Simulation summary

Formula & Symmetry & System & Theory & Result \\
\hline
monoclinic ZrPdZn2 & #11 & - & r²SCAN & E_form -0.47 eV atom⁻¹ \\
Cs2AgRuCl6 & P-3m1 & - & r2SCAN+rVV10 & Ag atomic magnetic moment μ(Ag) 0.04 μB; Ru atomic magnetic moment μ(Ru) 0.75 μB \\
RbNaMgBr4 & P21/m & - & r2SCAN+rVV10 & absolute value of the nuclear quadrupole coupling constant of sodium 1.37 MHz; highest NQR transition frequency for Na 0.692 MHz; electric field gradient Vzz at Mg 0.56 ×10²¹ V/m²; EFG asymmetry parameter η at the Mg site 0.79; absolute value of the nuclear quadrupole coupling constant of magnesium 2.68 MHz; highest NQR transition frequency for Mg 0.735 MHz \\
monoclinic Mg3Sc4Se8 & #12 & - & r²SCAN & nearest-neighbour bond length d(Mg–Se) 2.70 angstrom; nearest-neighbour bond length d(Sc–Se) 2.71 angstrom \\
triclinic C22H24S2 & #2 & - & r2SCAN+rVV10 & density of states effective mass for electrons 5.4 m_e; electron effective density of states (Nc) at 300 K 3.1e+20 cm^-3; energy offset of the second conduction band from the first 0.57 eV; effective mass (holes) 3.6 m_e; valence band DOS mass 7.1 m_e; VB effective density of states at 300 K 4.8e+20 cm^-3 \\
monoclinic PtCu2Ga2 & #12 & - & r²SCAN & Ga 4p orbital occupancy per atom 2.4; centre of gravity of the occupied Ga 4p states with respect to the Fermi energy -4.56 eV \\
hexagonal AuBi & #194 & - & r2SCAN+rVV10 & Drude plasma frequency 8.36 eV; square root of the mean-square Fermi velocity 13.1 ×10⁵ m/s; ρ0λ product 9.70 ×10⁻¹⁶ Ω m²; minimum plasma frequency 8.14 eV; highest plasma frequency ωp in any direction 8.47 eV; resistivity scaling figure of merit ρλ for the best axis 9.52 ×10⁻¹⁶ Ω m² \\
cubic W2Mn21C6 & #225 & - & r²SCAN & W 5d partial density of states at the Fermi level per eV per W atom 0.29; Mn 3d partial density of states at the Fermi level per eV per Mn atom 0.47; C 2p partial density of states at the Fermi level per eV per C atom 0.078 \\
monoclinic V3Ni4As4 & #6 & - & r²SCAN & Drude plasma frequency 1.73 eV; square root of the mean-square Fermi velocity 1.89 ×10⁵ m/s; ρ0λ product 35.0 ×10⁻¹⁶ Ω m²; minimum plasma frequency 1.19 eV; highest plasma frequency ωp in any direction 2.20 eV; resistivity scaling figure of merit ρλ for the best axis 25.7 ×10⁻¹⁶ Ω m² \\
cubic Ag3NbTe4 & #215 & - & r2SCAN+SOC & split-off energy Δso 0.30 eV; magnitude of the valence-band spin splitting 4 meV; magnitude of the conduction-band spin splitting 0.00 meV \\
triclinic Ta4Nb7 & #2 & - & r²SCAN & E_form 0.00 eV atom⁻¹ \\
Ba3Th2ZrAs6 & C2/m & - & r2SCAN+rVV10 & cell volume per atom 30.0 Å³/atom \\
monoclinic Na3PuCl8 & #3 & - & r2SCAN+rVV10 shifted to the HSE06 gap & index of refraction at 589 nm for light polarized 27° from the c-axis 1.71; refractive index for 589 nm light polarised parallel to the b-axis 1.73; index of refraction at 54° to the a-axis for a wavelength of 589 nm 1.88 \\
CsLiSeO4 & P31c & - & r²SCAN & Cs 5p orbital occupancy per atom 6.0; centre of gravity of the occupied Cs 5p states with respect to the top of the valence band -5.57 eV; Se 4p orbital occupancy per atom 1.4; centre of gravity of the occupied Se 4p states with respect to the top of the valence band -4.99 eV; O 2p orbital occupancy per atom 5.0; centre of gravity of the occupied O 2p states with respect to the top of the valence band -1.83 eV \\
orthorhombic In3GeO6 & #36 & - & r²SCAN & interband ε2 at 0.5 eV 7.7; interband ε2 at 0.75 eV 2.0; interband ε2 at 1 eV 1.3; interband ε2 at 1.25 eV 1.2; interband ε2 at 1.5 eV 0.96; interband ε2 at 2 eV 0.32 \\
triclinic C13H10ClN3OS & #2 & - & r2SCAN+rVV10 & N 2p orbital occupancy per atom 3.5; centre of gravity of the occupied N 2p states with respect to the top of the valence band -5.39 eV; S 3p orbital occupancy per atom 4.4; centre of gravity of the occupied S 3p states with respect to the top of the valence band -1.18 eV; Cl 3p orbital occupancy per atom 5.1; centre of gravity of the occupied Cl 3p states with respect to the top of the valence band -3.53 eV \\
Cs6Cr2O7 & P21/c & - & r2SCAN+U & electron effective mass me* at 11° from a 18 m_e; electron mass 11° off the ab-plane normal 46 m_e \\
hexagonal Sc3Zr3IrTe2 & #189 & iridium-193 Mössbauer spectra & r²SCAN & Ir isomer shift relative to Ir metal 2.71 mm/s \\
tetragonal Ti2VCuN & #123 & - & r²SCAN & perceptual lightness L* 79; a* coordinate in CIELAB color space -2; yellowness (b*) 4; C* value in CIELAB color space 5 \\
tetragonal Ba2SrCaNi & #123 & - & r²SCAN & Drude plasma frequency 2.56 eV; square root of the mean-square Fermi velocity 4.22 ×10⁵ m/s; ρ0λ product 33.1 ×10⁻¹⁶ Ω m²; minimum plasma frequency 2.51 eV; highest plasma frequency ωp in any direction 2.67 eV; resistivity scaling figure of merit ρλ for the best axis 29.3 ×10⁻¹⁶ Ω m² \\
monoclinic Cs2BaNb2O7 & #12 & - & r2SCAN shifted to the HSE06 gap & static refractive index n(0) 2.05; ion-clamped dielectric constant 4.20; refractive index at 589 nm 2.11; static electronic birefringence 0.094; Δn at 589 nm 0.102; Vd 26 \\
Rb3Ca2CdF9 & P-3m1 & - & r²SCAN & density of states effective mass for electrons 0.60 m_e; electron effective density of states (Nc) at 300 K 1.2e+19 cm^-3; energy offset of the second conduction band from the first 2.55 eV; effective mass (holes) 7.2 m_e; valence band DOS mass 18 m_e; VB effective density of states at 300 K 2e+21 cm^-3 \\
hexagonal TiPtAl & #194 & - & r²SCAN & worst-axis resistivity scaling figure of merit ρ0 × λ 23.0 ×10⁻¹⁶ Ω m² \\
monoclinic PbCoPaO5 & #15 & - & r2SCAN+U & nearest-neighbour bond length d(Co–O) 1.86 angstrom; nearest-neighbour bond length d(Pa–O) 2.15 angstrom; nearest-neighbour bond length d(Pb–O) 2.47 angstrom \\
orthorhombic Pt6Zn5In & #71 & - & r²SCAN & electric field gradient Vzz at In -6.53 ×10²¹ V/m²; EFG asymmetry parameter η at the In site 0.31; absolute value of the nuclear quadrupole coupling constant of indium 122 MHz; highest NQR transition frequency for In 20.2 MHz \\
monoclinic MoNi & #11 & - & r²SCAN & average interband ε₂ between 800 and 2500 nm 50 \\
monoclinic RbNaOsCl6 & #5 & - & r2SCAN+rVV10 shifted to the HSE06 gap & theoretical blueshift of the absorption onset from the bandgap 0.01 eV; direct absorption onset at α = 10 μm⁻¹ 2.84 eV; α at 589 nm (direct transitions only) 0.033 per μm; maximum theoretical PV efficiency for a 0.5-micrometer-thick absorber (direct absorption only) 10.3 % \\
triclinic C7H13Cl2Mo2NO6 & #2 & - & r2SCAN+rVV10 & cell volume per atom 10.6 Å³/atom \\
tetragonal Ti2MoFe & #123 & - & r²SCAN & Ti 3d partial density of states at the Fermi level per eV per Ti atom 0.75; Mo 4d partial density of states at the Fermi level per eV per Mo atom 1.00; Fe 3d partial density of states at the Fermi level per eV per Fe atom 1.12 \\
tetragonal Zr9S2 & #141 & - & r²SCAN & mean Bader charge on zirconium atoms 0.39 e; mean Bader charge on sulfur atoms -1.77 e \\
tetragonal CrRhPd2 & #123 & - & r²SCAN & Drude plasma frequency 5.26 eV; square root of the mean-square Fermi velocity 3.53 ×10⁵ m/s; ρ0λ product 6.80 ×10⁻¹⁶ Ω m²; minimum plasma frequency 5.15 eV; highest plasma frequency ωp in any direction 5.48 eV; resistivity scaling figure of merit ρλ for the best axis 6.21 ×10⁻¹⁶ Ω m² \\
monoclinic NaI2 & #15 & - & r2SCAN+rVV10 & spectral reflectance R(λ) at 450 nm 34 %; spectral reflectance R(λ) at 550 nm 35 %; spectral reflectance R(λ) at 633 nm 35 %; spectral reflectance R(λ) at 650 nm 35 % \\